Relaxed structures from a DFT study of AlH adsorbed on Al-terminated D023-ZrAl3(110)

They can include metastable forms and reference structures, such as a clean host or a free molecule. Learned potentials proposed many of the starting structures, and made any amorphous part.

A slab (Al67HZr18), relaxed in rev-vdW-DF2 with the first 48 atoms held:
86
Lattice="12.1265 0 0 -0.2084 12.1247 0 0 0 25" pbc="T T F"
Al 6.063 0 6
Al 0.993 1.01 6
Al 8.05 2.021 6
Al 2.979 3.031 6
Al 10.036 4.042 6
Al 4.966 5.052 6
Al -0.104 6.062 6
Al 6.952 7.073 6
Al 1.882 8.083 6
Al 8.938 9.094 6
Al 3.869 10.104 6
Al 10.925 11.114 6
Al 3.529 0.505 7.417
Zr 10.662 1.439 7.417
Zr 5.437 2.602 7.417
Al 0.444 3.537 7.417
Al 7.502 4.546 7.417
Zr 2.508 5.481 7.417
Zr 9.41 6.644 7.417
Al 4.416 7.579 7.417
Al 11.474 8.588 7.417
Zr 6.481 9.523 7.417
Zr 1.256 10.685 7.417
Al 8.389 11.62 7.417
Al 6.063 0 8.834
Al 0.993 1.01 8.834
Al 8.05 2.021 8.834
Al 2.979 3.031 8.834
Al 10.036 4.042 8.834
Al 4.966 5.052 8.834
Al -0.104 6.062 8.834
Al 6.952 7.073 8.834
Al 1.882 8.083 8.834
Al 8.938 9.094 8.834
Al 3.869 10.104 8.834
Al 10.925 11.114 8.834
Zr 3.451 0.581 10.25
Al 10.584 1.516 10.25
Al 5.515 2.525 10.25
Zr 0.522 3.46 10.25
Zr 7.423 4.623 10.25
Al 2.43 5.558 10.25
Al 9.488 6.567 10.25
Zr 4.495 7.502 10.25
Zr 11.396 8.665 10.25
Al 6.403 9.599 10.25
Al 1.334 10.608 10.25
Zr 8.467 11.543 10.25
Al 8.051 2.019 11.588
Al 10.039 4.044 11.586
Al -0.101 6.074 11.594
Al 1.871 8.079 11.595
Al 3.866 10.101 11.586
Al 5.857 12.123 11.588
Al 1.006 1.02 11.715
Al 2.966 3.011 11.741
Al 4.986 5.066 11.741
Al 6.943 7.059 11.715
Al 8.95 9.107 11.722
Al 10.912 11.102 11.722
Zr 2.486 5.503 13.032
Zr 10.656 1.447 13.056
Zr 5.443 2.596 13.067
Zr 9.413 6.636 13.062
Zr 6.473 9.529 13.056
Zr 1.264 10.683 13.062
Al 0.498 3.464 13.335
Al 4.49 7.525 13.336
Al 3.478 0.546 13.376
Al 7.46 4.596 13.375
Al 11.417 8.644 13.419
Al 8.454 11.556 13.412
Al 8.052 2.015 14.246
Al 10.033 4.032 14.245
Al 11.97 6.054 14.248
Al 1.888 8.137 14.249
Al 3.878 10.107 14.245
Al 5.861 12.122 14.246
Al 1.02 1.034 14.556
Al 3.012 2.983 14.592
Al 5.016 5.02 14.593
Al 6.929 7.046 14.556
Al 8.943 9.103 14.551
Al 10.915 11.109 14.551
Al 2.384 5.618 15.718
H 2.272 5.736 17.306

A slab (Al67HZr18), relaxed in rev-vdW-DF2 with the first 48 atoms held:
86
Lattice="12.1265 0 0 -0.2084 12.1247 0 0 0 25" pbc="T T F"
Al 6.063 0 6
Al 0.993 1.01 6
Al 8.05 2.021 6
Al 2.979 3.031 6
Al 10.036 4.042 6
Al 4.966 5.052 6
Al -0.104 6.062 6
Al 6.952 7.073 6
Al 1.882 8.083 6
Al 8.938 9.094 6
Al 3.869 10.104 6
Al 10.925 11.114 6
Al 3.529 0.505 7.417
Zr 10.662 1.439 7.417
Zr 5.437 2.602 7.417
Al 0.444 3.537 7.417
Al 7.502 4.546 7.417
Zr 2.508 5.481 7.417
Zr 9.41 6.644 7.417
Al 4.416 7.579 7.417
Al 11.474 8.588 7.417
Zr 6.481 9.523 7.417
Zr 1.256 10.685 7.417
Al 8.389 11.62 7.417
Al 6.063 0 8.834
Al 0.993 1.01 8.834
Al 8.05 2.021 8.834
Al 2.979 3.031 8.834
Al 10.036 4.042 8.834
Al 4.966 5.052 8.834
Al -0.104 6.062 8.834
Al 6.952 7.073 8.834
Al 1.882 8.083 8.834
Al 8.938 9.094 8.834
Al 3.869 10.104 8.834
Al 10.925 11.114 8.834
Zr 3.451 0.581 10.25
Al 10.584 1.516 10.25
Al 5.515 2.525 10.25
Zr 0.522 3.46 10.25
Zr 7.423 4.623 10.25
Al 2.43 5.558 10.25
Al 9.488 6.567 10.25
Zr 4.495 7.502 10.25
Zr 11.396 8.665 10.25
Al 6.403 9.599 10.25
Al 1.334 10.608 10.25
Zr 8.467 11.543 10.25
Al 6.056 0.006 11.591
Al 8.048 2.001 11.595
Al 10.056 4.043 11.595
Al 12.016 6.07 11.591
Al 1.881 8.084 11.589
Al 3.868 10.105 11.588
Al 1.012 1.024 11.725
Al 2.981 3.014 11.731
Al 4.981 5.066 11.73
Al 6.938 7.057 11.73
Al 8.956 9.092 11.73
Al 10.912 11.095 11.725
Al 7.572 4.476 12.968
Zr 10.655 1.446 13.056
Zr 5.47 2.611 13.113
Zr 2.504 5.485 13.059
Zr 9.401 6.61 13.112
Zr 6.476 9.526 13.059
Zr 1.271 10.67 13.051
Al 3.476 0.572 13.424
Al 0.528 3.461 13.4
Al 4.472 7.523 13.367
Al 11.406 8.638 13.424
Al 8.466 11.537 13.4
Al -0.087 6.052 14.245
Al 1.884 8.085 14.244
Al 3.866 10.101 14.244
Al 5.864 12.107 14.245
Al 8.093 1.962 14.273
Al 10.095 3.998 14.273
Al 1.004 1.008 14.544
Al 10.927 11.102 14.544
Al 2.95 3.024 14.564
Al 4.888 5.085 14.606
Al 6.917 7.15 14.606
Al 8.945 9.122 14.564
Al 7.368 4.676 15.499
H 7.852 4.198 16.942

A slab (Al67HZr18), relaxed in rev-vdW-DF2 with the first 48 atoms held:
86
Lattice="12.1265 0 0 -0.2084 12.1247 0 0 0 25" pbc="T T F"
Al 6.063 0 6
Al 0.993 1.01 6
Al 8.05 2.021 6
Al 2.979 3.031 6
Al 10.036 4.042 6
Al 4.966 5.052 6
Al -0.104 6.062 6
Al 6.952 7.073 6
Al 1.882 8.083 6
Al 8.938 9.094 6
Al 3.869 10.104 6
Al 10.925 11.114 6
Al 3.529 0.505 7.417
Zr 10.662 1.439 7.417
Zr 5.437 2.602 7.417
Al 0.444 3.537 7.417
Al 7.502 4.546 7.417
Zr 2.508 5.481 7.417
Zr 9.41 6.644 7.417
Al 4.416 7.579 7.417
Al 11.474 8.588 7.417
Zr 6.481 9.523 7.417
Zr 1.256 10.685 7.417
Al 8.389 11.62 7.417
Al 6.063 0 8.834
Al 0.993 1.01 8.834
Al 8.05 2.021 8.834
Al 2.979 3.031 8.834
Al 10.036 4.042 8.834
Al 4.966 5.052 8.834
Al -0.104 6.062 8.834
Al 6.952 7.073 8.834
Al 1.882 8.083 8.834
Al 8.938 9.094 8.834
Al 3.869 10.104 8.834
Al 10.925 11.114 8.834
Zr 3.451 0.581 10.25
Al 10.584 1.516 10.25
Al 5.515 2.525 10.25
Zr 0.522 3.46 10.25
Zr 7.423 4.623 10.25
Al 2.43 5.558 10.25
Al 9.488 6.567 10.25
Zr 4.495 7.502 10.25
Zr 11.396 8.665 10.25
Al 6.403 9.599 10.25
Al 1.334 10.608 10.25
Zr 8.467 11.543 10.25
Al 8.047 2.017 11.586
Al 10.038 4.04 11.588
Al -0.103 6.06 11.588
Al 1.886 8.086 11.586
Al 3.872 10.115 11.594
Al 5.844 12.121 11.594
Al 1.005 1.023 11.722
Al 2.967 3.019 11.722
Al 4.979 5.061 11.714
Al 6.939 7.052 11.74
Al 8.959 9.107 11.741
Al 10.916 11.101 11.715
Zr 6.458 9.545 13.033
Zr 10.654 1.446 13.056
Zr 5.445 2.6 13.061
Zr 2.501 5.489 13.056
Zr 9.416 6.638 13.068
Zr 1.26 10.677 13.062
Al 4.471 7.506 13.336
Al 8.463 11.567 13.336
Al 3.472 0.561 13.418
Al 0.508 3.474 13.411
Al 7.45 4.588 13.376
Al 11.433 8.638 13.375
Al 6.069 0.055 14.248
Al 8.059 2.025 14.245
Al 10.041 4.04 14.246
Al -0.101 6.057 14.246
Al 1.879 8.074 14.245
Al 3.817 10.096 14.249
Al 0.998 1.021 14.55
Al 2.97 3.026 14.55
Al 4.993 5.076 14.556
Al 6.984 7.026 14.593
Al 8.99 9.062 14.593
Al 10.902 11.088 14.556
Al 6.367 9.668 15.719
H 6.258 9.792 17.306

A slab (Al67HZr18), relaxed in rev-vdW-DF2 with the first 48 atoms held:
86
Lattice="12.1265 0 0 -0.2084 12.1247 0 0 0 25" pbc="T T F"
Al 6.063 0 6
Al 0.993 1.01 6
Al 8.05 2.021 6
Al 2.979 3.031 6
Al 10.036 4.042 6
Al 4.966 5.052 6
Al -0.104 6.062 6
Al 6.952 7.073 6
Al 1.882 8.083 6
Al 8.938 9.094 6
Al 3.869 10.104 6
Al 10.925 11.114 6
Al 3.529 0.505 7.417
Zr 10.662 1.439 7.417
Zr 5.437 2.602 7.417
Al 0.444 3.537 7.417
Al 7.502 4.546 7.417
Zr 2.508 5.481 7.417
Zr 9.41 6.644 7.417
Al 4.416 7.579 7.417
Al 11.474 8.588 7.417
Zr 6.481 9.523 7.417
Zr 1.256 10.685 7.417
Al 8.389 11.62 7.417
Al 6.063 0 8.834
Al 0.993 1.01 8.834
Al 8.05 2.021 8.834
Al 2.979 3.031 8.834
Al 10.036 4.042 8.834
Al 4.966 5.052 8.834
Al -0.104 6.062 8.834
Al 6.952 7.073 8.834
Al 1.882 8.083 8.834
Al 8.938 9.094 8.834
Al 3.869 10.104 8.834
Al 10.925 11.114 8.834
Zr 3.451 0.581 10.25
Al 10.584 1.516 10.25
Al 5.515 2.525 10.25
Zr 0.522 3.46 10.25
Zr 7.423 4.623 10.25
Al 2.43 5.558 10.25
Al 9.488 6.567 10.25
Zr 4.495 7.502 10.25
Zr 11.396 8.665 10.25
Al 6.403 9.599 10.25
Al 1.334 10.608 10.25
Zr 8.467 11.543 10.25
Al 8.05 2.02 11.588
Al 10.037 4.041 11.589
Al -0.098 6.055 11.591
Al 1.862 8.082 11.595
Al 3.87 10.124 11.595
Al 5.862 12.119 11.591
Al 1.006 1.03 11.725
Al 2.962 3.033 11.73
Al 4.98 5.067 11.73
Al 6.937 7.059 11.73
Al 8.936 9.111 11.731
Al 10.906 11.101 11.725
Al 4.345 7.649 12.967
Zr 10.647 1.454 13.051
Zr 5.442 2.598 13.059
Zr 2.517 5.515 13.113
Zr 9.413 6.639 13.059
Zr 6.447 9.514 13.113
Zr 1.262 10.679 13.056
Al 3.452 0.588 13.401
Al 0.512 3.486 13.424
Al 7.446 4.601 13.367
Al 11.39 8.663 13.401
Al 8.441 11.553 13.424
Al 6.053 0.018 14.245
Al 8.052 2.023 14.244
Al 10.033 4.039 14.244
Al 12.004 6.072 14.246
Al 1.822 8.127 14.273
Al 3.824 10.163 14.273
Al 0.99 1.022 14.545
Al 10.913 11.117 14.545
Al 2.973 3.002 14.564
Al 5.002 4.974 14.606
Al 7.028 7.039 14.605
Al 8.967 9.101 14.564
Al 4.545 7.446 15.498
H 4.063 7.922 16.942
